First-principles data

- a-In–Ga–Zn–O with cation ratio In:Ga:Zn = 1:3:2, O atom (bonded to 2 In and 1 Ga at 1.81 to 2.18 Å), pristine structure from quench run 2: r2SCAN with semicore states (remark: such values missed their lab check; a learned potential made the glass) oxygen-17 quadrupolar coupling C_Q 3.66 MHz
- Σ11 (332)[1-10] symmetric tilt grain boundary in bcc W: PBEsol + Landauer transport (remark: the same calculation in r2SCAN missed its lab check) RA 1.53 fΩ m², average electron reflection coefficient 58.6 %, Landauer conductance per unit cross-sectional area 0.3833 ×10¹⁵ S/m²
- amorphous In-Ga mixed oxide with a molar In-to-Ga ratio of 1:5, O atom (bonded to 3 Ga at 1.80 to 1.93 Å), pristine structure from quench run 1: r2SCAN with semicore states (remark: such values missed their lab check; a learned potential made the glass; the sign means little, as η is near 1) oxygen-17 quadrupolar coupling C_Q -5.26 MHz
- selenium impurity at the CSL Σ9 (221)[1-10] symmetric tilt boundary in fcc copper, solute coverage of one atom per 0.77 nm²: DFT (PBEsol) (remark: only its sign in r2SCAN was checked against measurements) Δ(2γ_int) per solute atom in the Rice-Wang model, solute in the as-cleaved position (negative = embrittling) -1.71 eV
- W-doped 180° (010) domain wall (W on the Hf site) in the polar orthorhombic Pca2_1 phase of HfO₂, tetragonal order parameter of opposite sign on the two sides, polar layers in registry, local Pbca stacking, charge q = +2, defect at (0, 0, 0) referred to the nonpolar parent cell, 53 Å² of wall per defect, wall moves by O shifting across the cation plane: HSE06 on r2SCAN+rVV10 geometries (remark: not checked against measurements) total barrier to moving the same area of domain wall with no defect present 0.930 eV
- Co-substituted polar orthorhombic HfO₂ with Co on 3.12% of cation sites and 1.56% of the O sites vacant to compensate it, stress-free, one Hf₃₁CoO₆₃ SQS, homogeneous ferroelectric reversal, oxygen shifting across the cation planes via the Pbcm phase: DFT (PBEsol) (remark: the same calculation in r2SCAN+rVV10 missed its lab check; real films switch at far lower fields) intrinsic Ec from the steepest slope of the path (forward) 17.2 MV/cm, intrinsic switching field from the maximum slope of the energy path, backward 17.2 MV/cm
- fluorinated m-HfO₂(-111) at a coverage of 18.3 F atoms nm⁻², Cl atom (bonded to Hf, and to Hf of the surface) of intact adsorbed HfCl4, coverage 0.76 × 10¹⁴ cm⁻²: r2SCAN+rVV10 (remark: the surface is metastable, as it has a lower form; partly dissociated, with a bond stretched by over 18%; a bond of the surface opens) internuclear distance of the chlorine-hafnium bond 2.72 Å, Cl–Hf(surf) bond length 2.49 Å, height relative to the topmost heavy atom of the surface before adsorption 0.5 Å
- the gas-phase silylation GaF3 + Si2H6 → Ga(SiH3)F2 + SiH3F: transition-state theory with Eckart tunneling on ωB97M-V//ωB97X-D3(BJ) (remark: not checked against measurements) log10 of the per-collision reaction probability at 100 °C in the high-pressure limit -9.7, log10 of the per-collision reaction probability at 200 °C in the high-pressure limit -8.7, log10 of the per-collision reaction probability at 300 °C in the high-pressure limit -8.0, log10 of the per-collision reaction probability at 400 °C in the high-pressure limit -7.5
- clean TiN(100), WF6 adsorbed on a full inhibitor layer of acetylacetone (enol) (bound by Hacac → C5H7O2* + ½ H2; 3.4 per nm²), less one molecule per cell,, 1.78 nm² periodic slab model: transition-state theory on rev-vdW-DF2//r2SCAN+rVV10 (remark: not checked against measurements; it binds more strongly between the inhibitors; its electronic state is in doubt; the adsorbed precursor is ionized, so this holds only at about one per cell; with estimated vibrations) activation energy of non-dissociative desorption at 400 °C (Arrhenius) 0.87 eV, log10 k_des (k_des in s⁻¹) for desorption of the intact molecule at 250 °C 7.1, log10 k_des (k_des in s⁻¹) for desorption of the intact molecule at 400 °C 9.0, log10 k_des (k_des in s⁻¹) for desorption of the intact molecule at 550 °C 10.1
- Ir(CO)2 adsorbed on Al/Ir-terminated IrAl(110): rev-vdW-DF2 shortest interfacial Ir–Al bond, adsorbate Ir to surface Al 2.44 Å, shortest Ir_ads–Ir_surf distance 2.81 Å, Ir-C bond length of the adsorbed species 1.89 Å, C-O bond length of the adsorbed species 1.16 Å
- low-density amorphous InGaZnO₄ (5.24 g/cm³), Zn atom (neighbours O at 1.94 and 2.00 Å; H at 1.55 Å; nearest metal In at 2.93 Å; 1.55 Å from the defect) at an O vacancy holding one H (charge 0; as H on metal; the missing O was bonded to 1 In, 1 Ga and 1 Zn; nearest metals Zn at 2.1 Å, Ga at 2.2 Å, In at 2.3 Å, Zn at 2.8 Å and In at 3.0 Å): r2SCAN meta-GGA (remark: not checked against measurements; a learned potential made the glass; the isotropic part lacks core polarization; this form is never the stable one in HSE06) isotropic value of the ⁶⁷Zn hyperfine A tensor -11.3 MHz, principal ⁶⁷Zn hyperfine coupling constant of smallest magnitude -7.8 MHz, intermediate-magnitude ⁶⁷Zn A-tensor principal component -12.1 MHz, ⁶⁷Zn hyperfine principal value (largest in magnitude) -13.9 MHz
- the aqueous reaction HCl + Zr(OH)3(OHf(OH)3) → HfCl(OH)3 + Zr(OH)4, undissociated molecules at 1 mol/L in pure water, no explicit solvent: r2SCAN-D4/SMD//B3LYP-D4 (remark: checked against only a few measurements) free energy of reaction ΔGr (T = 25 °C) -37.9 kJ/mol
- amorphous In-Ga-Zn oxide (In:Ga:Zn = 2:1:2), Zn atom (bonded to 4 O at 1.94 to 2.04 Å), defect-free, quenched sample 4: r2SCAN meta-GGA (remark: such values missed their lab check; a learned potential made the glass) zinc-67 quadrupolar coupling C_Q -16.4 MHz, EFG asymmetry parameter η 0.62
- RuNb [P4/mmm], relaxed using the r2SCAN functional: PBEsol + Boltzmann transport with a constant relaxation time (remark: the same calculation in r2SCAN missed its lab check on Hall coefficients for a constant mean free path; the lattice has imaginary phonons at 295 K in one or more functionals; the mean Hall coefficient's sign depends on the scattering that is assumed) normal Hall coefficient at 295 K (low field along a, negative for n-type conduction) 0.438 ×10⁻¹⁰ m³/C, ordinary weak-field Hall coefficient at 295 K with the field along the c axis (negative for electron-like carriers) 0.785 ×10⁻¹⁰ m³/C, 295 K ordinary Hall coeff. (low field, avg. over directions, − for electrons, + for holes) 0.554 ×10⁻¹⁰ m³/C
- deprotonation of [Si(C₆H₆O₇)(OH)₂(H₂O)] to [Si(C₆H₆O₇)(OH)₃]⁻ and H⁺ in aqueous solution, ligand, in any protonation state: citrate: LC-ωPBE-D3(BJ)/SMD//B3LYP-D4 with no outer waters and a literature proton hydration energy (remark: the same calculation in ωB97M-V/SMD missed its lab check; the method's mean absolute error on like measurements is 4.1 log units) pK_a at 25 °C 0.6
- Si(111) with one F bonded to every outermost Si atom, etch step (*Si)3SiF + Cl(g) → (*Si)2SiClF + *Si• (Cl• breaking the Si-Si back bond), in-plane supercell area: 1.15 nm2: rev-vdW-DF2//r2SCAN+rVV10 (remark: not checked against measurements; without the halogen atom's spin-orbit coupling) ΔE from the separated reactants to the product -1.55 eV, energy change of reaction from isolated reactants to product, best site found -1.65 eV